compound	case	functional	result
gaseous AlH2(NHtBu)⁺	doublet, cation of: (tert-butylamido)dihydridoaluminium	ωB97X-D3(BJ)	center-to-ligand Al-H separation 1.562 angstrom; internuclear separation R(Al–N) 1.927 angstrom; H-Al-H bond angle 138 °; H–Al–N angle 111 °
gaseous AlH(NCO)⁻	singlet, anion of: hydrido(isocyanato)aluminium	ωB97X-D3(BJ)	internuclear separation R(Al–H) 1.688 angstrom; internuclear separation R(Al–N) 1.924 angstrom; H–Al–N angle 94 °
gaseous AlH2(PH3)⁺	singlet, cation of: dihydrido(phosphine)aluminium	ωB97X-D3(BJ)	center-to-ligand Al-H separation 1.555 angstrom; internuclear separation R(Al–P) 2.462 angstrom; H-Al-H bond angle 142 °; H–Al–P angle 109 °
transition state for the gas-phase protolysis reaction AlH(CH3)2 + HCOOH → Al(HCOO)(CH3)2 + H2	along the singlet reaction coordinate	ωB97X-D3(BJ)	distance between the Al and H atoms of the bond being broken 1.73 angstrom; Mayer bond order for the Al-H bond being cleaved 0.53; distance between the H and O atoms of the bond being broken 1.20 angstrom; Mayer bond order for the H-O bond being cleaved 0.47; forming Al–O bond length 1.89 angstrom; Mayer bond order between the bond-forming Al and O atoms 0.64
gaseous AlH2(PH3)	name: dihydrido(phosphine)aluminium	ωB97X-D3(BJ)	center-to-ligand Al-H separation 1.597 angstrom; internuclear separation R(Al–P) 2.463 angstrom; H-Al-H bond angle 121 °; H–Al–P angle 99 °
the product complex of the gas-phase ligand exchange SiH2Cl2 + Al(CH3)3 → SiHCl2CH3 + AlH(CH3)2	singlet	ωB97X-D3(BJ)	Al–H distance (bond formed in the reaction) 1.61 angstrom; Mayer bond order of the Al–H bond formed in the reaction 0.87
gaseous AlH2(PH3)⁻	singlet, anion of: dihydrido(phosphine)aluminium	ωB97X-D3(BJ)	center-to-ligand Al-H separation 1.677 angstrom; internuclear separation R(Al–P) 2.497 angstrom; H-Al-H bond angle 99 °; smallest H–Al–P bond angle 82 °; largest angle subtended at Al by H and P 88 °
the reactant complex of the gas-phase abstraction AlH(CH3)2 + O → Al(CH3)2 + OH	triplet	ωB97X-D3(BJ)	r(Al–H) of the scissile bond 1.59 angstrom; Al-H MBO (bond broken on reaction) 0.94; O–H distance (bond formed in the reaction) 2.80 angstrom; Mayer bond order of the O–H bond formed in the reaction 0.00
product complex in the Al(CH3)2 + NH3 abstraction channel of the gas-phase AlH(CH3)2 + NH2 reaction	calculated as a doublet	ωB97X-D3(BJ)	r(Al–H) of the scissile bond 2.65 angstrom; Al-H MBO (bond broken on reaction) 0.00; N–H distance (bond formed in the reaction) 1.02 angstrom; Mayer bond order of the N–H bond formed in the reaction 0.97
gaseous AlH(vinyl)⁻	singlet, anion of: hydrido(vinyl)aluminium	ωB97X-D3(BJ)	center-to-ligand Al-H separation 1.699 angstrom; center-to-ligand Al-C separation 2.047 angstrom; C–Al–H angle 96 °
gaseous AlHMeCl⁻	doublet, anion of: chlorohydrido(methyl)aluminium	ωB97X-D3(BJ)	center-to-ligand Al-H separation 1.631 angstrom; internuclear separation R(Al–C) 2.004 angstrom; internuclear separation R(Al–Cl) 2.243 angstrom; C–Al–Cl angle 106 °; C–Al–H angle 112 °; Cl–Al–H angle 107 °
the gas-phase protolysis AlH(CH3)2 + HCOOH → Al(HCOO)(CH3)2 + H2	-	ωB97X-D3(BJ)	distance between the Al and H atoms of the reacting bond in the first reactant 1.59 angstrom; Mayer bond order in reactant 1 of the Al–H bond involved in the reaction 0.94; q(Al) (Hirshfeld, reactant 1) 0.55 e; separation between the H and O atoms of the second reactant's reacting bond 0.97 angstrom; Mayer bond index for the H-O bond that reacts in the second reactant 0.95